| crystal | symmetry | case | functional | workfunction [eV] |
|---|---|---|---|---|
| GaZrTe | I4/mmm | (001) surface | r2SCAN+rVV10 | 5.10 |